Compound & Case & Theory & Remark & Cation-plane spacing d(7–8), numbered inwards from the face at the positive end of the polarisation [Å] \\
\hline
freestanding ZrO$_{2}$ membrane with (011) faces and 8 cation layers, derived from the polar oIII polymorph (Pca2_1) & polar axis c, 1×2 cell, with 1 × (F⁻ added on the positive face and O replaced by F on the negative face) per 76 Å² cell & r2SCAN+rVV10 & not checked against measurements; it may have no barrier to the lower form; only metastable & 1.559 \\
freestanding HfO$_{2}$ membrane with (001) faces and 8 cation layers, derived from the polar oIII polymorph (Pca2_1) & polar axis c, 1×2 cell, with 1 × (O²⁻ added on the positive face and O²⁻ taken off on the negative face) per 52 Å² cell & r2SCAN+rVV10 & not checked against measurements & 2.480 \\